Simulation summary

Zn_Si point defect close to the interface of amorphous SiO2 on amorphous InGaZnO4, site in the amorphous SiO2 film, 5.7 Å off interface 2, CN = 4 (O)
functional: r2SCAN
remark: one site in one model; includes a wider rearrangement of the stack; involves a charge at which the stack's own anions bond to each other; the same calculation in HSE06 missed its lab check
(0/-2) charge transition level above the VBM of amorphous InGaZnO4: 1.07 eV